Compound  Symmetry  System  Functional  Result
SrNi$_{2}$Sb$_{2}$  P4/nmm  -  r2SCAN  occupation n_3d per Ni atom 9.0; barycentre of the filled part of the Ni 3d band referenced to the Fermi energy -1.76 eV; occupation n_5s per Sb atom 1.7; barycentre of the filled part of the Sb 5s band referenced to the Fermi energy -9.86 eV; occupation n_5p per Sb atom 3.9; barycentre of the filled part of the Sb 5p band referenced to the Fermi energy -3.51 eV
KTaB2O6  Pmn21  -  r2SCAN  mean Bader basin volume V$_{Bader}$ of K 21.9 Å^3; mean Bader basin volume V$_{Bader}$ of Ta 9.0 Å^3; mean Bader basin volume V$_{Bader}$ of B 1.6 Å^3; mean Bader basin volume V$_{Bader}$ of O 16.8 Å^3
TiNiPdIn  F-43m  -  r2SCAN  Ti 3d partial density of states at the Fermi level per eV per Ti atom 1.58; Ni 3d partial density of states at the Fermi level per eV per Ni atom 0.87; Pd 4d partial density of states at the Fermi level per eV per Pd atom 0.36; In 5s partial density of states at the Fermi level per eV per In atom 0.027; In 5p partial density of states at the Fermi level per eV per In atom 0.39
Sn$_{3}$SbTe$_{2}$  Immm  119Sn Mössbauer parameters  r2SCAN+rVV10  average isomer shift relative to CaSnO$_{3}$ or SnO$_{2}$ 3.07 mm/s